Computed values

Calculations on beryllium substituting for silicon complexed with oxygen at an interstitial site (Be_Si–O_i) in 4H-SiC (4H polytype, charge -1, spin 1/2, on the quasi-cubic site of Si, about Cs symmetry, nucleus: Si with 4 C at 1.81 to 1.88 Å, 1.81 Å from the atom with the most spin, mean of 2 alike) with HSE06 (remark: the isotropic part lacks core polarization) yield an A_iso(²⁹Si) of 35.5 MHz and an anisotropic ²⁹Si hyperfine constant b (A∥ = a + 2b) of 1.10 MHz. Calculations on Au on Sn's site in rutile SnO2 [P42/mnm] (in its lowest form at each charge) with HSE06 (remark: the spin is unsure; the supercell may bias an open shell's anisotropy; a doubtful electronic state; not checked against measurements) yield an ε(0/-1) − E_VBM at ΔV/V = -1.5% (hydrostatic) of 2.684 eV, an ε(0/-1) − E_VBM at ΔV/V = +1.5% (hydrostatic) of 2.459 eV, a (0/-1) charge transition level above the VBM at -2% biaxial strain in the (001) plane of 2.836 eV, a (0/-1) charge transition level above the VBM at -1% strain under uniaxial stress along [100] of 2.597 eV and a (0/-1) charge transition level above the VBM at +1% strain under uniaxial stress along [100] of 2.544 eV. With LAK on r2SCAN geometries, we obtain for an In atom (bonded to 5 O; to 6 O without the defect; 2.40 Å from the defect) at an O vacancy (charge 0; the missing O was bonded to 4 In; nearest metals In at 1.5 Å, In at 1.9 Å, In at 2.4 Å, In at 2.6 Å and In at 3.7 Å) in amorphous InGaZnO_x (In/Ga/Zn molar ratio 10/1/1) (remark: such values missed their lab check, which had only other elements; a learned potential made the glass; includes a lasting rearrangement of the glass) a ¹¹⁵In nuclear quadrupole coupling constant (C_Q) of 144 MHz. Calculations on gaseous AlMe2(AsH3) (name: (arsine)dimethylaluminium) with binary-encounter-Bethe (BEB) theory on G0W0 levels//ωB97X-D3(BJ) (remark: not checked against measurements) yield an electron energy at which the ionization cross section peaks of 59 eV. With rev-vdW-DF2, we obtain for the band of the antisymmetric Hf-O stretch of O bonded to two Hf and Ru (mixed with the antisymmetric Hf-O stretch of O bonded to three Hf and Ru; Ru-C stretch of CH bonded to two C and Ru; one mode per cell) at the reacting site after the step O-H* + RuCp2 → O-Ru(C5H5)* + CpH on HfO2(-111) (monoclinic, hydroxylated, terminal OH 2.3/nm², bridging OH 2.3/nm²) (1.3 nm² per periodic cell) (remark: such values missed their lab check in r2SCAN+rVV10; the product may have lower forms; less sure, as it couples to atoms that were held) a ν̃_harm of 422 cm^-1. Calculations on the oxidation of GeH(SiH3)2–SiH3 (SiGe model cluster) at the Ge–Si bond by CH3COOOH(aq) (etchant conc. 1 M, single-step oxidation, 3 added explicit H₂O) with ωB97M-V/C-PCM//B3LYP-D4 (remark: this method missed its lab check; ωB97M-V's barriers for Ge and SiGe are far above those from measured etch rates) yield a log10(k_Eyring/s⁻¹) per bond at 25 °C with 1 mol/L etchant of -8.5. Calculations on an In atom (bonded to 6 O at 2.07 to 2.23 Å) in In-Ga-O in the amorphous phase (In:Ga at. ratio 2:1) (quenched, defect-free, sample ID 8) with LAK on r2SCAN geometries (remark: such values missed their lab check, which had only other elements; a learned potential made the glass) yield a ¹¹⁵In nuclear quadrupole coupling constant (C_Q) of 168 MHz. Calculations on an O atom (bonded to 3 Ga; 3.87 Å from the defect) at interstitial H (charge -1; as a hydroxyl; nearest metals Zn at 2.3 Å, Ga at 2.4 Å, Ga at 2.5 Å, Zn at 2.6 Å and Ga at 3.3 Å) in Ga-Zn-O in the amorphous phase (Ga:Zn at. ratio 2:1) with HSE06 on r2SCAN geometries (remark: such values missed their lab check; a learned potential made the glass; it may ionize in a larger cell; metals trap two of the electrons) yield a nuclear quadrupole coupling constant C_Q of ¹⁷O of 5.07 MHz. With optB88-vdW on rev-vdW-DF2 geometries, we obtain for an ordered monolayer of the phosphonic acid C12H27O3P (R-PO(OH)2 → RPO3H* + ½ H2, R = dodecyl) on bare (0001)-oriented cobalt surface (remark: this kind of calculation missed its lab check) a grafting density giving the lowest per-molecule energy (of 3.17, 3.81 and 4.76) of 4.76 molecules/nm². Calculations on germanium substituting for zirconium complexed with lanthanum substituting for zirconium (Ge_Zr–La_Zr) in monoclinic ZrO2 [P2_1/c] (0 charge state, S = 1/2, symmetry close to C1) with r2SCAN on HSE06 geometries (remark: a lower, rearranged state exists) yield a total spin-up minus spin-down population of the Ge atoms of 0.00 electrons, a total spin-up minus spin-down population of the La atoms of 0.01 electrons, a total spin-up minus spin-down population of the O atoms of 1.02 electrons and a total spin-up minus spin-down population of the Zr atoms of -0.03 electrons. With ωB97M-V//ωB97X-D3(BJ), we obtain for the gas-phase ligand metathesis Pt(acac)2 + SiH2I2 → Pt(acac)I + SiH2IOC(CH3)(CHC(CH3)(O)) (acac: acetylacetonate) an Eckart tunnelling factor κ at 100 °C for the highest TS of 1, an Eckart tunnelling factor κ at 200 °C for the highest TS of 1, an Eckart tunnelling factor κ at 300 °C for the highest TS of 1 and an Eckart tunnelling factor κ at 400 °C for the highest TS of 1. Calculations on the gas-phase reaction RhCl2 → RhCl + Cl with CCSD(T)//PBE0-D3(BJ) (remark: not checked against measurements; spin-orbit coupling is treated only roughly; the program warned about an electronic state) yield a bond strength as the dissociation enthalpy at T = 298 K of 306.7 kJ mol⁻¹. With HSE06, we obtain for Hf on Si's site next to a vacancy of N in β-Si3N4 [P63/m] (in its lowest form at each charge) (remark: not checked against measurements) a defect relaxation volume for q = 0 of 6.5 Å^3. With LAK on r2SCAN geometries, we obtain for an O atom (bonded to 2 In and 1 Zn; 2.96 Å from the defect) at an O vacancy holding one H (charge -1; as H on metal; the missing O was bonded to 2 In and 2 Zn; nearest metals In at 1.6 Å, In at 2.0 Å, Zn at 2.1 Å, Zn at 3.2 Å and Zn at 3.5 Å) in amorphous In-Ga-Zn oxide (In:Ga:Zn = 5:1:3) (remark: such values missed their lab check; a learned potential made the glass; metals trap two of the electrons, and in HSE06 such forms are almost never as stable as charge +1; the sign means little, as η is near 1) a nuclear quadrupole coupling constant C_Q of ¹⁷O of -2.93 MHz. With r2SCAN+rVV10, we obtain for the reaction O-H* + Si2Cl6 → O-Si(SiCl3)Cl2* + HCl (first ligand exchange; SiCl3 = trichlorosilyl) on α-quartz SiO2(10-10) with 7.6 vicinal silanols per nm² (A_cell = 1.31 nm²) (remark: not checked against measurements) a pre-reaction adsorption energy (negative = energetically favorable) of -0.60 eV, a reaction energy from separated reactants to separated products of -0.30 eV, a ΔE_rxn (separated reactants → separated products, best site found) of -0.35 eV, an E(adsorbed products before desorption) − E(separated reactants) of -0.42 eV and a ΔE for desorption of the volatile product of 0.12 eV. With HSE06, we obtain for a boron substitutional complexed with a germanium substitutional (B_C–Ge_C) in cubic diamond (C) (most stable geometry for each charge state) (remark: the pair may not be bound) a lowest diagonal component of the elastic dipole tensor in its principal axes, for charge state -1 and a Fermi level at the valence band edge (positive if it swells the crystal) of 36.6 eV, an intermediate principal value of the force dipole tensor (elastic dipole, positive for dilation of the crystal) in the -1 charge state, EF at the valence band top of 36.6 eV and a largest principal value of the elastic dipole tensor in charge state -1 with the Fermi level at the VBM (positive for lattice expansion) of 36.9 eV. Calculations on the elementary step *SiBrCl3 → *SiBrCl2 + *Cl on the Si/Ti-terminated (131) facet of TiSi2 (C54 structure, a < b < c) with r2SCAN+rVV10//rev-vdW-DF2 (remark: not checked against measurements) yield a reaction energy with each species adsorbed separately of -2.52 eV. Calculations on the aqueous oxidation of the Ge-Si bond of GeH2(SiH3)-SiH3 (a cluster model of SiGe) by H2O2 (6 further explicit waters, etchant at 1 mol/L, multistep oxidation) with ωB97M-V/SMD//B3LYP-D4 (remark: this method missed its lab check) yield a Gibbs free energy of the product complex relative to the separated reactants at 25 °C of -392.9 kJ mol⁻¹. Calculations on an ordered monolayer of the thiol C6HF5S (R-SH → RS* + H*, R = pentafluorophenyl, H* on a surface anion) on pristine (001) facet of monoclinic-phase WO3 (1.84 × 10¹⁴ molecules/cm², 1 per cell) with optB88-vdW on rev-vdW-DF2 geometries (remark: this kind of calculation missed its lab check; such changes were mostly too negative; protons moved, so the layer isn't quite the equation's product) yield a WF shift vs. uncoated substrate (flat-band vacuum-level step) of -0.42 eV. Calculations on the reaction Hf-O + NH3 → Hf-NH2 + H-O of one molecule with one Hf-O bond in amorphous HfAl2O5 (at one 1.96 Å bond picked for a low product, with the attacked Hf bonded to 6 O, and the leaving O to 2 Hf at an angle of 139° to the bond) with rev-vdW-DF2 on r2SCAN+rVV10 geometries (remark: not checked against measurements; a learned potential made the glass; other bonds change too; the search is unsure in glasses with a metal) yield an initial-state energy (molecule next to the bond) referenced to the free gas and the bare glass of 1.06 eV. With r²SCAN, we obtain for a vacancy of Ti in tetragonal SrTiO3 [I4/mcm] (net spin 0 μB at charge -2 and 1 μB at charge -3, in a metastable form at charge -2) (remark: one charge is never the lowest (negative U); one vibration describes it poorly; depends on the cell's size; may include a distortion of the host itself; from an extrapolated curve; such values missed their lab check) a Huang–Rhys factor on the q = -2 potential energy surface, starting from the q = -3 structure of 55 and a Huang–Rhys factor on the q = -3 potential energy surface, starting from the q = -2 structure of 140. Calculations on a ferroelectric Pca2_1 HfO2(001) film sandwiched between Mo(110) electrodes under short-circuit conditions (thickness 8 cation planes, bcc Mo matched in-plane to the film, ideal abrupt single-domain model, P measured from the cubic fluorite reference, per outermost cation at the top interface 1/2 O taken out and 1/2 N put in, P directed at the top interface) with PBEsol on r2SCAN+rVV10 geometries (remark: not checked against measurements; includes any change in the interface's reconstruction) yield an energy change from the stoichiometric interface (relative to O2 and N2 at 0 K, uncorrected) of 1.96 eV per O replaced. Calculations on the reaction Si2H6* → SiH3SiH2* + H* on Si-terminated NbSi2(10-12) precovered with 6.5 Br per nm² (1.53 nm² cell) with harmonic transition-state theory on r2SCAN+rVV10//rev-vdW-DF2 (remark: the same calculation in rev-vdW-DF2 missed its lab check on clean surfaces' barriers; the surface itself rearranges; an adsorbed state may be short-lived; the saddle has no imaginary mode on a rigid slab; DFT didn't follow the whole path) yield a log10 of the forward rate constant in s⁻¹ at 200 °C of 3.6, a log10 of the forward rate constant in s⁻¹ at 300 °C of 4.8 and a log10 of the forward rate constant in s⁻¹ at 400 °C of 5.6. With LAK on r2SCAN geometries, we obtain for an In atom (with a share of the trapped electrons; neighbours O at 2.14, 2.19, 2.24 and 2.38 Å; nearest metal Zn at 2.84 Å; 1.81 Å from the defect) at an O vacancy holding one H (charge -1; as H on metal; the missing O was bonded to 2 In and 2 Zn; nearest metals Zn at 1.8 Å, In at 1.8 Å, Zn at 2.3 Å, In at 2.3 Å and Zn at 3.3 Å) in In-Zn-O in the amorphous phase (In:Zn at. ratio 2:1) (remark: such values missed their lab check, which had only other elements; a learned potential made the glass; the structure isn't a minimum in HSE06; it may ionize in a larger cell; metals trap two of the electrons, and in HSE06 such forms are almost never as stable as charge +1) a ¹¹⁵In nuclear quadrupole coupling constant (C_Q) of 287 MHz and an asymmetry ηQ of the quadrupole coupling tensor of 0.31.